Q: What does a mean-field microkinetic model on optB88-vdW//rev-vdW-DF2 (worse than guessing on published processes) give for TiSi2 thermal ALD with sequential Ti(CH3)Cl3 and SiH2Cl2 pulses on Si-terminated C54-type TiSi2(111) (doses: 10 Pa for 2 s then 100 Pa for 10 s, with 5 s purges) (remark: this model missed its lab check; the model has no sink for the precursor's carbon, so any that stays limits growth; saturation is unsure, as dense layers rebuild the surface; no growth of TiSi2, with solid SiC favoured; that may be false, as this functional puts deposition too far uphill)?
A: The net Si growth per cycle (100 °C) is 0.00 atoms/nm², the net Ti growth per cycle (100 °C) is 0.00 atoms/nm², the net Si growth per cycle (200 °C) is 0.00 atoms/nm² and the net Ti growth per cycle (200 °C) is 0.00 atoms/nm².

Task: estimate the unimolecular rate theory on ωB97M-V//PBE0-D3(BJ) result for gaseous Al(C2H5)2Cl (p = 10 Pa, p(N2) = 100 Pa) (remark: this method missed its lab check on main-group rates).
Answer: log10 of the total one-step unimolecular decomposition rate in s⁻¹ (100 °C) -7.2, log10 of the total one-step unimolecular decomposition rate in s⁻¹ (200 °C) -3.0, log10 of the total one-step unimolecular decomposition rate in s⁻¹ (300 °C) -0.1, log10 of the total one-step unimolecular decomposition rate in s⁻¹ (400 °C) 1.8 and temperature at which the total one-step unimolecular decomposition rate reaches 0.01 s⁻¹ 230 °C

Task: estimate the PBE0-D3(BJ)//ωB97X-D3(BJ) result for the gas-phase dissociative electron attachment e⁻ + GaMe(tBu) → Ga(tBu) + CH3⁻ (remark: not checked against measurements).
Answer: thermochemical threshold energy at 0 K 1.58 eV

Task: estimate the scalar-relativistic MP2 result for a single gas-phase pair of neutral Si and Ta atoms (for the lowest-energy unrestricted determinant found) (remark: unlike r2SCAN's).
Answer: net number of unpaired spins (1.6 Å apart) 1 and net number of unpaired spins (2.2 Å apart) 1

Task: estimate the binary-encounter-Bethe (BEB) theory on Hartree-Fock orbitals with an ωB97M-V threshold result for gaseous CH2FCH2F (name: 1,2-difluoroethane) (remark: not checked against measurements).
Answer: electron energy at the peak of the ionization cross section 102 eV

Task: estimate the LAK on r2SCAN geometries result for an O atom (bonded to 1 In, 1 Ga and 2 Zn at 1.92 to 2.23 Å) in a-In–Ga–Zn–O with cation ratio In:Ga:Zn = 2:1:3 (melt-quench model no. 1, without defects) (remark: such values missed their lab check; a learned potential made the glass; the sign means little, as η is near 1).
Answer: quadrupole coupling C_Q of ¹⁷O -1.80 MHz

Task: estimate the transition-state theory on r2SCAN+rVV10 result for the reaction O-[C3H9Si]* + MoO2Cl2 → O-MoO2Cl* + [C3H9Si]Cl at a full inhibitor layer of (dimethylamino)trimethylsilane (bound by SiMe3(NMe2) + H* → SiC3H9* + C2H7N; 2.8 per nm²), less one molecule per cell, on a-SiO2 (4.1 OH/nm²) (1.45 nm² supercell, gas pressure 10 Pa) (remark: not checked against measurements; one patch of a glass that a learned potential made; the slab has a lower form; with estimated vibrations).
Answer: log10 of the net rate per site in s⁻¹, ignoring competing reactions (250 °C) -9.2, log10 of the net rate per site in s⁻¹, ignoring competing reactions (400 °C) -7.2 and log10 of the net rate per site in s⁻¹, ignoring competing reactions (550 °C) -5.9

Task: estimate the ωB97X-D3(BJ) result for gaseous VO(NH2)⁺ (doublet, cation of: amidooxovanadium).
Answer: V-O distance 1.524 Å, V-N distance 1.800 Å and N-V-O angle 113 degrees

Q: What does PBEsol on r2SCAN geometries give for a neutral lattice vacancy (V(Hf)) in Hf (No. 194) (remark: not checked against measurements)?
A: The formation energy is 2.35 eV.

Q: What does HSE06-D3(BJ) on r2SCAN+rVV10 geometries give for an antiparallel bilayer of SnS2 on GaSe in AbbA AcB stacking (sites lettered from the bottom, anions in capitals, strained to a common lattice) (remark: not checked against measurements; sensitive to the layer spacing, which this method didn't relax)?
A: The energy relative to AbbA BaC stacking is 108.89 meV per unit cell.

Task: estimate the harmonic transition-state theory on optB88-vdW//rev-vdW-DF2 result for CHC(ads) → C2(ads) + H(ads) on the Rh(211) surface (remark: the same calculation in rev-vdW-DF2 missed its lab check on barriers).
Answer: log10 of the forward rate constant in s⁻¹ (200 °C) 2.7, log10 of the forward rate constant in s⁻¹ (300 °C) 4.6, log10 of the forward rate constant in s⁻¹ (400 °C) 6.0 and log10 of the backward rate constant in s⁻¹ (300 °C, per site at unit coverages) 7.2

Task: estimate the r2SCAN on r2SCAN+rVV10 geometries result for a vacuum-separated Hf0.5Zr0.5O2 (100) slab containing 6 cation planes and constructed from the non-centrosymmetric orthorhombic structure (space group Pca2_1) (polar axis c, Hf and Zr in alternate planes, 1×2 cell, bare, doped with 2 N for O and 1 O vacancy per 51 Å² cell, dopants in the middle layers) (remark: not checked against measurements; the doped film is only metastable).
Answer: solution energy (taking up NH3 and giving off H2O) 3.282 eV per N

Task: estimate the HSE06 on r2SCAN geometries result for an O atom (bonded to 2 In and 1 Zn; 3.15 Å from the defect) at an O vacancy holding two H (charge 0; as two H on metals; the missing O was bonded to 4 In; nearest metals In at 2.1 Å, In at 2.2 Å, In at 2.6 Å, In at 2.6 Å and In at 3.3 Å) in a-In–Ga–Zn–O with cation ratio In:Ga:Zn = 4:2:3 (remark: such values missed their lab check; a learned potential made the glass).
Answer: quadrupole coupling C_Q of ¹⁷O 5.05 MHz

Q: What does HSE give for the Fe interstitial (Fe(i)) in GaN (charge +3, spin 5/2, about C3v symmetry, nucleus: Ga with 4 N at 1.93 to 1.99 Å, 3.87 Å from the atom with the most spin, mean of 3 alike) (remark: the isotropic part lacks core polarization)?
A: The principal ⁶⁹Ga hyperfine value (smallest in size) is -1.72 MHz, the principal ⁶⁹Ga hyperfine value (middle in size) is -2.50 MHz and the principal ⁶⁹Ga hyperfine value (largest in size) is -2.88 MHz.

Task: estimate the r2SCAN-D4//ωB97X-D3(BJ) result for the gas-phase ion-pair formation e⁻ + triaz → (CH3)2CHNN⁻ (as loosely held pieces) + NiPr⁺ (rearranged) + e⁻ (parent molecule: the neutral radical of the 1,3-diisopropyltriazenido ligand) (remark: not checked against measurements).
Answer: thermochemical threshold energy at 0 K 7.55 eV

Task: estimate the B3LYP-D4/C-PCM result for the first transition state in the aqueous cleavage of the B-O bond of B(OH)2-OSi(OH)3 (a cluster model of borosilicate glass) by acid hydrolysis with H3O⁺ (1 further explicit water, etchant at 1 mol/L, associative path; at this point: B-O forms).
Answer: B-O distance (bond to the leaving group) 1.397 Å, magnitude of the imaginary frequency 196 cm-1, B-O distance (forming bond) 1.925 Å and angle between the forming bond and the bond to the leaving group 99 degrees

Task: estimate the LAK on r2SCAN geometries result for an O atom (bonded to 3 In; 3.65 Å from the defect) at an O vacancy (charge +2; the missing O was bonded to 4 In; nearest metals In at 2.1 Å, In at 2.3 Å, In at 2.6 Å, In at 2.7 Å and Zn at 3.0 Å) in amorphous In-Zn oxide (In:Zn = 1:1) (remark: such values missed their lab check; a learned potential made the glass; includes a lasting rearrangement of the glass).
Answer: quadrupole coupling C_Q of ¹⁷O 5.45 MHz

Q: What does ωB97M(2)//PBE0-D3(BJ) give for the gas-phase reaction Ni(CO)3(N2) → Ni(CO)2(N2) + CO (remark: this method missed its lab check)?
A: The bond dissociation enthalpy at 298 K is 146.7 kJ/mol.

Q: What does LAK on r2SCAN geometries give for an In atom (bonded to 5 O; 3.16 Å from the defect) at an O vacancy holding one H (charge +1; as H on metal; the missing O was bonded to 1 In and 2 Zn; nearest metals Zn at 1.9 Å, In at 2.0 Å, Zn at 2.0 Å, In at 3.2 Å and Zn at 3.3 Å) in amorphous indium-zinc oxide (1:2 In:Zn) (remark: such values missed their lab check, which had only other elements; a learned potential made the glass)?
A: The quadrupole coupling C_Q of ¹¹⁵In is 305 MHz.

Task: estimate the r²SCAN result for Cl-for-Si substitution at the Σ5 (310)[001] STGB of fluorite CoSi2 (one solute per 0.89 nm² of boundary area) (remark: not checked against measurements; a lower, rearranged form isn't counted; the host has moments that may be an artifact; the fracture surfaces are metastable).
Answer: Rice-Wang change in the work of separation per solute atom (negative if embrittling) (solute left where the cleavage finds it) -2.36 eV, change in the work of separation per area (solute left where the cleavage finds it) -0.42 J/m² and free-surface segregation energy from a substitutional site in bulk CoSi2 (negative if bound) (solute left where the cleavage finds it) -4.63 eV

Q: What does GGA-PBEsol give for Ti-site-substituted BaTiO3 in the perovskite structure (4 Hf per 8 f.u.) (single SQS, fully relaxed, space group Cc, pseudocubic a ≤ b ≤ c) (remark: not checked against measurements; the cell is polar, so this may be a frozen ferroelectric's response; includes local shifts around the defects)?
A: The ionic polarization from formal charges is 11.3 μC/cm².

Task: estimate the r2SCAN on r2SCAN+rVV10 geometries result for the reaction Si-C + H2O → Si-OH + H-C of one molecule with one Si-C bond in H-free a-SiO_xC_y with 9 at.% C (cell composition Si42C10O64) (one typical bond, r(Si–C) = 1.87 Å, CN(attacked Si) = 2 O + 2 C, CN(leaving C) = 4 Si, θ at C = 101°, 105°, 127° relative to the bond) (remark: not checked against measurements; the glass is a bond-switching model).
Answer: energy of the molecule beside the bond before it reacts (relative to the free gas and the empty glass) 0.23 eV

Task: estimate the HSE06 on r2SCAN geometries result for an O atom (bonded to 1 In, 1 Ga and 1 Zn; 3.90 Å from the defect) at interstitial H (charge -1; as a hydroxyl; nearest metals In at 2.5 Å, In at 2.7 Å, Zn at 2.8 Å, In at 2.8 Å and In at 3.1 Å) in low-density a-InGaZnO4 model with ρ = 5.24 g·cm⁻³ (remark: such values missed their lab check; a learned potential made the glass; metals trap two of the electrons, and in HSE06 such forms are almost never as stable as charge +1; includes a lasting rearrangement of the glass; the sign means little, as η is near 1).
Answer: quadrupole coupling C_Q of ¹⁷O 5.53 MHz

Q: What does HSE06-D3(BJ)//r2SCAN+rVV10 give for the reaction GeCl2(g) → GeCl2* (addition to dangling bonds; the Ge atom bridges the two sites) at the two atoms of one dimer (bare Si and bare Si) on otherwise H-covered Si(001)-2×1 (2.36 nm² cell) (remark: r2SCAN+rVV10 missed its lab check on barriers; a barrierless path may exist; a lower path may exist)?
A: The activation barrier (from the adsorbed state) is 1.44 eV, the transition-state energy (relative to the separated reactants) is -1.04 eV and the reverse barrier is 0.92 eV.